Simulation summary

crystal; space group; functional; width of the photon-energy range with hyperbolic dispersion [eV]; mean interband ε″ (800–2500 nm)
Zr3C2Sb; P63/mmc; r2SCAN; 0.00; 34
intermetallic Ca2Rh4Sn3; Cmce; r2SCAN; 0.00; 46
La2Pt3Ge (lanthanum platinum germanide); Pmm2; r2SCAN; 0.00; 39
intermetallic Ca2Pd; I4/mcm; r2SCAN; 0.00; 35
BaSrAg; I4mm; r2SCAN; 0.00; 22
intermetallic YMgZn10; Pmmm; r2SCAN; 0.00; 44
intermetallic Ba3Au2In; P4/mmm; r2SCAN; 0.00; 28
Rh2YbSiP; I4mm; r2SCAN; 0.00; 37